| Compound | Symmetry | Theory | Result |
|---|---|---|---|
| La5GaAl2 | I4/mcm, no. 140 | r2SCAN meta-GGA | bare plasma frequency ωpl 2.13 eV; root-mean-square Fermi velocity 2.55 ×10⁵ m/s; figure of merit ρ0λ 30.2 ×10⁻¹⁶ Ω m²; min. plasma freq. 1.71 eV; ωp,max 2.79 eV; product of bulk resistivity and mean free path (ρ0λ) along the optimal axis 19.7 ×10⁻¹⁶ Ω m² |
| CoNiSi4 | P4/mmm | r2SCAN meta-GGA | average net Bader charge per Co atom -1.11 e; average net Bader charge per Ni atom -1.11 e; average net Bader charge per Si atom 0.56 e |
| BaLaAgTe3 | Cmcm, no. 63 | r2SCAN+rVV10 | convex hull distance ΔE_hull 0.0 meV atom⁻¹; crystal binding energy relative to isolated atoms 4.42 eV per atom; density 6.22 g/cm³; formation energy E_f calculated with spin–orbit coupling (SOC) -1.554 eV per atom |
| Sn2P5O15 | Pc, no. 7 | r2SCAN shifted to the HSE06 gap | theoretical onset energy in excess of the band gap Eg 0.00 eV; photon energy at which the direct absorption coefficient reaches 10 μm⁻¹ 5.61 eV; direct contribution to the absorption coefficient at 589 nm 0.00 per μm; η_max of an ideal 0.5 μm thick solar cell (direct transitions only) 12.8 % |
| Y2Ir3Zn | R-3m, no. 166 | r2SCAN meta-GGA | mean Bader basin volume V_Bader of Y 14.3 Å³; mean Bader basin volume V_Bader of Ir 21.8 Å³; mean Bader basin volume V_Bader of Zn 12.3 Å³ |
| CoAuAl2 | P4/mmm, no. 123 | r2SCAN meta-GGA | ρλ along the worst axis 35.3 ×10⁻¹⁶ Ω m² |
| YBiTe | P4/nmm | r2SCAN+rVV10 | Y-4d N(EF) per eV per Y atom 0.083; Bi-6s N(EF) per eV per Bi atom 0.012; Bi-6p N(EF) per eV per Bi atom 0.18; Te-5s N(EF) per eV per Te atom 0.001; Te-5p N(EF) per eV per Te atom 0.074 |
| C6H10Cl2N2O | P-1, no. 2 | r2SCAN+rVV10 | bulk-to-shear modulus ratio 2.57; longitudinal elastic wave velocity (vl) 4.19 km/s; transverse speed of sound 2.12 km/s; average sound velocity 2.37 km/s; Debye temperature TD 331 K; theoretical minimum κL 1.0 W/(m·K) |